First-principles data

At the r²SCAN+rVV10 level, Cr3Fe2Ir4 (Immm) (remark: not the ground state; doubtful: the cell and its end members may not have kept one structure) shows a mixing energy relative to Fe$_{5}$Ir$_{4}$ and Cr$_{5}$Ir$_{4}$ in the I4/mmm structure of -5.249 meV atom⁻¹.